DFT results

TiNb$_{3}$S$_{8}$ (P$\bar{3}$m1) (-1% (0001) biaxial strain) was studied in HSE06+D3(BJ), where its density of states within about 0.4 eV of the Fermi level equals 0.317 states/eV per atom.
Hf$_{2}$CN (I4$_{1}$/amd) was studied in LDA, where its density of states within about 0.4 eV of the Fermi level equals 0.216 states/eV per atom.